Calculated properties

According to PET-OMat-S (machine-learned potential), Mo2C [Pnma] has a formation enthalpy of -0.16 eV per atom. In the lab, Mo2C (hexagonal, P63/mmc) shows a formation enthalpy of -11 kcal/mol, or -0.159 eV/atom. At the r2SCAN meta-GGA level, Mn4FeRu3Ni4Ga4 [P-43m] shows a formation enthalpy of -0.30 eV per atom. At the DFT (PBEsol) level, Sr<sub>2</sub>TiPtO<sub>6</sub> [P4/mcc] shows a formation enthalpy of -2.43 eV per atom. According to rev-vdW-DF2, CeRuBiO [P4/nmm] (remark: doubtful: it includes the strain energy of another functional's geometry) has a formation enthalpy of -1.46 eV per atom. At the r2SCAN meta-GGA level, ordered TaSi<sub>1.5</sub>Ge<sub>1.5</sub>C [R3m] shows a formation enthalpy of 0.42 eV per atom. According to DFT (PBEsol), YPtP [P-6m2] has a formation enthalpy of -1.42 eV per atom. At the DFT (PBEsol) level, AlGaNAs [Pmm2] shows a formation enthalpy of -0.38 eV per atom. At the OFR2 level, CaYFe2O5 [P4/mmm] (remark: doubtful: it includes the strain energy of another functional's geometry) shows a formation enthalpy of -2.25 eV per atom. According to DFT (PBEsol), Fe<sub>6</sub>Pt<sub>3</sub>PdNi<sub>2</sub> [P4/mmm] has a formation enthalpy of -0.09 eV per atom. At the MACE-MPA-0 (machine-learned potential) level, Fe<sub>2</sub>PtPd<sub>4</sub>Ni<sub>5</sub> [Pm] shows a formation enthalpy of -0.04 eV per atom. At the HSE06 hybrid DFT level, CaZrN<sub>2</sub> [Imma] (remark: doubtful: it includes the strain energy of another functional's geometry) shows a formation enthalpy of -1.45 eV per atom. At the rVV10 level, C10H6Cl2AuI4N2 [P-1] shows a formation enthalpy of -0.06 eV per atom.